First-principles data

Q: What does r²SCAN + T-matrix and Boltzmann transport give for Ga on C's site in 4H-SiC [P63mc] (4H polytype, hexagonal (h) C site, charge -1, no free-carrier scattering, 1e20 defects/cm³, averaged over directions) (remark: this method missed its lab check on dopants that give free carriers)?
A: The lattice thermal conductivity at 300 K with defect scattering from the mass difference only is 206 W/m-K.

Q: What does HSE06 (partly with r²SCAN force constants) + T-matrix and Boltzmann transport give for interstitial H in wurtzite AlN [P63mc] (charge +1, no free-carrier scattering, 1e20 defects/cm³, averaged over directions) (remark: the same calculation in r2SCAN missed its lab check on dopants that give free carriers; the defect's scattering is probably a little low; rough, as an atom is too loosely held to be harmonic)?
A: The LTC at 300 K with a 20 nm boundary MFP is 27.8 W/m-K, the LTC at 300 K with a 100 nm boundary MFP is 56.8 W/m-K and the LTC at 300 K with a 1000 nm boundary MFP is 89.1 W/m-K.